formula, symmetry, system, functional, mean density of states in a window of roughly ±0.4 eV centred on E_F [states/eV per atom]
Pd3Pt3Y2, "Pmmm, No. 47", -, rev-vdW-DF2, 0.673
B2La, "P6/mmm, No. 191", -, r²SCAN, 0.544
MgNiY2, "P4/mmm, No. 123", "point defect Al_{Ni}, 12.5% Al", PBEsol, 0.788
TiMoReS6, -, "neutral Mo-on-S antisite (next to 2 Mo and 1 Ti) in a sheet, 27-atom cell", r2SCAN+SOC, 0.205